compound & system & functional & remark & core-level Ta 4f7/2 binding-energy shift (relative to the substrate's own line) [eV] \\
\hline
bare, distorted (100) surface of cubic TaN & surface Ta atom (bonded to 5 N, and to C of the adsorbate; 0.7 Å below the adsorbate-free surface's top heavy atom) beside reacted SiMe3(NHSiMe3) (split into C3H10NSi (on Ta) and C3H9Si (on Ta)), θ = 0.65 nm⁻² & RPBE ΔSCF on r²SCAN+rVV10 geometries & its lab check passed, but had no case like this; the thin slab distorts; the surface is metastable, as it has a lower form; the slab is probably too thin, so it may be 0.4 eV off; other products may be lower & -0.12 \\